Computed values

Sc4Mg3Ag3 (P2_1/m, #11) / r2SCAN / ρ 4.61 g cm⁻³ / ΔE vs. competing phases -11 meV per atom / crystal binding energy relative to isolated atoms 3.17 eV/atom / electronic density of states at the Fermi level N(E_F) 0.77 per eV per atom
Ni2FeSbO6 (R3, #146) / r²SCAN+U / ρ 6.20 g cm⁻³ / ΔE vs. competing phases 21 meV per atom
Cr2AsP (Pmmn, #59) / r2SCAN / ρ 5.58 g cm⁻³ / ΔE vs. competing phases -4 meV per atom / electronic density of states at the Fermi level N(E_F) 0.36 per eV per atom
W7Ge3 (P4/mmm, #123) / r2SCAN / ρ 15.23 g cm⁻³ / ΔE vs. competing phases 220 meV per atom / crystal binding energy relative to isolated atoms 6.52 eV/atom / electronic density of states at the Fermi level N(E_F) 0.46 per eV per atom
Ta2NbCo9 (P-3m1, #164) / r2SCAN / ρ 11.49 g cm⁻³ / ΔE vs. competing phases 39 meV per atom / crystal binding energy relative to isolated atoms 5.46 eV/atom / electronic density of states at the Fermi level N(E_F) 0.67 per eV per atom
Sr3CrF8 (Immm, #71) / r²SCAN+U / ρ 4.29 g cm⁻³
CaFeO3 (Pnma, #62) / r²SCAN+U / ρ 4.46 g cm⁻³ / ΔE vs. competing phases -18 meV per atom / electronic density of states at the Fermi level N(E_F) 0.06 per eV per atom
YAg3PdO4 (Cmce, #64) / r2SCAN / ρ 7.37 g cm⁻³ / ΔE vs. competing phases 70 meV per atom / crystal binding energy relative to isolated atoms 4.40 eV/atom
V3Mn3Fe4Si2C2 (F-43m, #216) / r2SCAN / ρ 6.78 g cm⁻³ / ΔE vs. competing phases 105 meV per atom / crystal binding energy relative to isolated atoms 5.06 eV/atom / electronic density of states at the Fermi level N(E_F) 0.63 per eV per atom
CoPdGe (P-62m, #189) / r2SCAN / ρ 9.61 g cm⁻³ / ΔE vs. competing phases 80 meV per atom / crystal binding energy relative to isolated atoms 4.45 eV/atom / electronic density of states at the Fermi level N(E_F) 0.40 per eV per atom
Cu3ZnO4 (P-1) / r2SCAN / ρ 5.99 g cm⁻³ / ΔE vs. competing phases 41 meV per atom / crystal binding energy relative to isolated atoms 4.01 eV/atom
CuV4O10 (C2, #5) / r2SCAN / ρ 3.84 g cm⁻³ / crystal binding energy relative to isolated atoms 5.73 eV/atom / electronic density of states at the Fermi level N(E_F) 0.20 per eV per atom
Ca2CuIn (Pmmn) / r2SCAN / ρ 3.93 g cm⁻³ / ΔE vs. competing phases 106 meV per atom / crystal binding energy relative to isolated atoms 2.88 eV/atom / electronic density of states at the Fermi level N(E_F) 0.83 per eV per atom
CsMgBe3F9 (P-6c2) / r2SCAN / ρ 3.07 g cm⁻³ / ΔE vs. competing phases -7 meV per atom / crystal binding energy relative to isolated atoms 5.11 eV/atom
YSc2Ge (P4/mmm, #123) / r2SCAN / ρ 4.42 g cm⁻³ / ΔE vs. competing phases 39 meV per atom / crystal binding energy relative to isolated atoms 4.61 eV/atom / electronic density of states at the Fermi level N(E_F) 0.87 per eV per atom
Mn3F8 (P-1, #2) / r²SCAN+U / ρ 3.80 g cm⁻³ / ΔE vs. competing phases 35 meV per atom
Ti7Ge (Fm-3m, #225) / r2SCAN / ρ 5.10 g cm⁻³ / ΔE vs. competing phases 123 meV per atom / crystal binding energy relative to isolated atoms 4.71 eV/atom / electronic density of states at the Fermi level N(E_F) 1.39 per eV per atom
WMoN4 (C2, #5) / r2SCAN / ρ 5.66 g cm⁻³ / crystal binding energy relative to isolated atoms 5.75 eV/atom / electronic density of states at the Fermi level N(E_F) 0.20 per eV per atom
AuTaO4 (P2_1/c, #14) / r2SCAN / ρ 9.95 g cm⁻³ / ΔE vs. competing phases 136 meV per atom / crystal binding energy relative to isolated atoms 5.52 eV/atom
Sr7LaTi2V6O24 (P4mm, #99) / r2SCAN / ρ 5.52 g cm⁻³ / ΔE vs. competing phases 4 meV per atom / crystal binding energy relative to isolated atoms 6.23 eV/atom / electronic density of states at the Fermi level N(E_F) 0.21 per eV per atom
MnFeSc2O6 (P31m) / r²SCAN+U / ρ 4.46 g cm⁻³ / ΔE vs. competing phases 12 meV per atom
BeMnO2 (Pca2_1, #29) / r²SCAN+U / ρ 4.19 g cm⁻³ / ΔE vs. competing phases 58 meV per atom
Ba2Ag4O3 (Immm, #71) / r2SCAN / ρ 7.56 g cm⁻³ / ΔE vs. competing phases 128 meV per atom / crystal binding energy relative to isolated atoms 3.91 eV/atom / electronic density of states at the Fermi level N(E_F) 0.20 per eV per atom
Bi2TaO5 (P-1, #2) / r²SCAN+rVV10 / ρ 9.30 g cm⁻³ / ΔE vs. competing phases 36 meV per atom / crystal binding energy relative to isolated atoms 5.57 eV/atom / electronic density of states at the Fermi level N(E_F) 0.02 per eV per atom
Hg5W18O54 (P-62m, #189) / r2SCAN / ρ 7.88 g cm⁻³ / ΔE vs. competing phases 13 meV per atom / crystal binding energy relative to isolated atoms 6.03 eV/atom / electronic density of states at the Fermi level N(E_F) 0.07 per eV per atom
Sn2C (P-3m1, #164) / r2SCAN / ρ 4.90 g cm⁻³ / ΔE vs. competing phases 50 meV per atom / crystal binding energy relative to isolated atoms 4.66 eV/atom / electronic density of states at the Fermi level N(E_F) 0.07 per eV per atom
Sr6CoRuSi (P2_1/m, #11) / r2SCAN / ρ 3.23 g cm⁻³ / crystal binding energy relative to isolated atoms 3.09 eV/atom / electronic density of states at the Fermi level N(E_F) 0.57 per eV per atom
Cr5Ge (P-3m1, #164) / r2SCAN / ρ 6.74 g cm⁻³ / ΔE vs. competing phases 35 meV per atom / crystal binding energy relative to isolated atoms 3.52 eV/atom / electronic density of states at the Fermi level N(E_F) 0.27 per eV per atom
Cu2Sn2O5 (P-1, #2) / r²SCAN+rVV10 / ρ 6.98 g cm⁻³ / ΔE vs. competing phases 78 meV per atom / crystal binding energy relative to isolated atoms 4.67 eV/atom / electronic density of states at the Fermi level N(E_F) 0.19 per eV per atom
FeMoO4 (Cc, #9) / r²SCAN+U / ρ 5.15 g cm⁻³; vs experiment: FeMoO4 (β (MnMoO4 type, monoclinic), C2/m): density = 4.368 g/cm³ (X-ray density)
RbHg2O2 (P-1, #2) / r2SCAN / ρ 7.58 g cm⁻³ / ΔE vs. competing phases 43 meV per atom / crystal binding energy relative to isolated atoms 2.17 eV/atom
Mg5Se3S2 (Immm, #71) / r²SCAN+rVV10 / ρ 3.66 g cm⁻³ / ΔE vs. competing phases 11 meV per atom / crystal binding energy relative to isolated atoms 3.89 eV/atom